Task: estimate the r2SCAN meta-GGA result for Ga4La (No. 139).
Answer: ε′(633 nm) -6.8 and Im(ε) at 633 nm 29

Q: What does r2SCAN meta-GGA give for Sc2Mg3Hf2 (Cmmm)?
A: The ε′(633 nm) is -9.6 and the Im(ε) at 633 nm is 22.

Task: estimate the r2SCAN meta-GGA result for CuIn4Pt2 (No. 166).
Answer: ε′(633 nm) -13 and Im(ε) at 633 nm 12

Q: What does r2SCAN meta-GGA give for CaMg2Zn2Ga2 (R-3m)?
A: The ε′(633 nm) is -0.15 and the Im(ε) at 633 nm is 28.

Task: estimate the r2SCAN meta-GGA result for HfSbTi (No. 129).
Answer: ε′(633 nm) 2.0 and Im(ε) at 633 nm 21

Task: estimate the r2SCAN meta-GGA result for GaRu6Ta5 (No. 71).
Answer: ε′(633 nm) 11 and Im(ε) at 633 nm 27

Q: What does r2SCAN meta-GGA give for AlCu4Ga3La2 (No. 115)?
A: The ε′(633 nm) is -1.9 and the Im(ε) at 633 nm is 12.

Q: What does r2SCAN meta-GGA give for La2Pd2Sn (No. 71)?
A: The ε′(633 nm) is 0.37 and the Im(ε) at 633 nm is 19.